{"compound": "MgAuInS3", "space_group": "R3m", "method": "HSEsol", "remark": "without LO-TO splitting", "ω_max(Γ) [cm⁻¹]": 419}
{"compound": "Fe4B6O13", "space_group": "I-42m, tetragonal", "method": "HSE", "computed min. direct gap [eV]": 3.60, "mass density [g cm⁻³]": 3.87, "energy relative to competing phases [meV atom⁻¹]": -32}
{"compound": "SrMgCoH6", "space_group": "P4/nmm", "method": "r2SCAN, for the best-conducting or the mean polarisation", "remark": "above a zero of ε1 at 0.40 eV that is too damped to count", "lowest plasmon energy for the electric field along the most conductive direction or averaged over directions [eV]": 13.72}
{"compound": "Hg2AsP3", "space_group": "P21, monoclinic", "method": "HSE", "computed min. direct gap [eV]": 1.59}
{"compound": "WAl2O6", "space_group": "P42/mnm, tetragonal", "method": "DD-r2SCANH with spin-orbit coupling", "computed VBM–CBM gap [eV]": 3.89}
{"compound": "Ir9MgSc6Lu2", "space_group": "R-3, rhombohedral", "method": "r²SCAN", "formation energy from the elements [eV atom⁻¹]": -1.02}
{"compound": "Mo3Hf2Si", "space_group": "P63/mmc, hexagonal", "system": "(11-22) surface", "method": "r²SCAN", "E_vac − E_F [eV]": 3.82}
{"compound": "PrTlTe2", "space_group": "R-3m, rhombohedral", "lab value": "density 6.76 g/cm³ (α-NaFeO2 type, X-ray density)", "method": "r2SCAN+rVV10", "mass density [g cm⁻³]": 6.82, "energy relative to competing phases [meV atom⁻¹]": -25}